Simulation summary

When a (110) slab of CrAu4 (No. 87) (9.3-Å-thick slab) is calculated with DFT (PBE), the N(E) within ~0.2 eV of EF is 0.466 states/eV per atom, the spin polarization near EF is 37.10 % and the highest spin moment of any atom is 3.393 Bohr magnetons.

We ran DFT-LDA on a two-dimensional crystal of TaSnS2Se2 (No. 6) (2 monolayers) and found that its N(E) within ~0.2 eV of EF is 0.400 states/eV per atom.

We ran DFT (PBEsol) on a (110) slab of Ni2AuSn (No. 225) (8.6-Å-thick slab) and found that its N(E) within ~0.2 eV of EF is 0.634 states/eV per atom.

When a (111) slab of 3C-Ag (16.4-Å-thick slab) is calculated with r²SCAN+SOC, the N(E) within ~0.2 eV of EF is 0.271 states/eV per atom.